Calculated properties

With r2SCAN+rVV10, we obtain for a Cl atom (in ClH2Si; bonded to Si, and to Al of the surface) of reacted SiH2Cl2 (split into ClH2Si (on Al and F) and Cl (on Al)) on AlN(0001) slab with three F adatoms per four first-layer Al atoms (surface coverage 1.00 nm⁻²) (remark: the slab has an unscreened polarization field; other products may be lower) a length of the Cl–Si bond of 2.10 Å, a distance from adsorbate Cl to the bonded surface Al atom of 2.42 Å and a vertical distance above the highest heavy atom of the adsorbate-free surface of 0.6 Å.